Calculated properties

monoclinic MgFe3(P2O7)2 (#14) by r2SCAN+U => calculated band-gap energy 2.87 eV
trigonal La6Co2Pt intermetallic (#162) by r2SCAN+rVV10 => magnitude of the Co quadrupole coupling constant 0.844 MHz, position of the highest-frequency peak in the cobalt NQR spectrum 0.181 MHz
tetragonal sodium americium tungsten oxide NaAmW2O8 (#82) by r2SCAN meta-GGA => electron effective mass m_n* (density of states) 10 mₑ, N_C (300 K) 8.1e+20 per cm³, spacing of the two lowest conduction bands in the spin channel of the CBM 1.83 eV, separation between the spin-up and spin-down conduction band minima 1.89 eV, valence-band hole effective mass 42 mₑ, valence-band density-of-states effective mass 24 mₑ
LaCu3Zn2 (Cmmm) by r2SCAN meta-GGA => magnitude of the Zn quadrupole coupling constant 8.61 MHz, position of the highest-frequency peak in the zinc NQR spectrum 2.38 MHz
tetragonal CsPb intermetallic (#142) by r2SCAN meta-GGA => stiffness matrix element C11 16.2 GPa, stiffness matrix element C12 8.3 GPa, stiffness matrix element C13 6.5 GPa, stiffness matrix element C33 21.2 GPa, stiffness matrix element C44 6.3 GPa, stiffness matrix element C66 7.3 GPa
rhombohedral AgSn2SeS3 (#166) by r2SCAN+rVV10 => Re ε_r at 633 nm wavelength 10, imaginary permittivity ε″ at 633 nm 3.8
SrAu4Al2 (I4/mmm) by r2SCAN meta-GGA => average Bader volume per Sr atom 16.2 Å3, average Bader volume per Au atom 24.1 Å3, average Bader volume per Al atom 10.3 Å3
monoclinic sodium thallium indium bromide NaTl3In2Br6 (#12) by HSE06 hybrid DFT => calculated band-gap energy 2.41 eV
triclinic cesium thallium tin sulfide CsTlSnS3 (#2) by r2SCAN+rVV10 => electric field gradient V_zz at Sn 12.6 ×10²¹ V/m², tin electric field gradient (EFG) asymmetry parameter 0.77
PrPtF7 (P21/c) by r2SCAN meta-GGA => average Bader charge of Pr 2.48 e, average Bader charge of Pt 2.10 e, average Bader charge of F -0.65 e
Rb4U3O10 (Cmmm) by r2SCAN+U => cell volume per atom 17.4 Å³/atom
tetragonal Hf2GaBi3 intermetallic (#115) by r2SCAN meta-GGA => reflectance dip wavelength 620 nm, reflectivity at the bottom of the spectral dip 48 %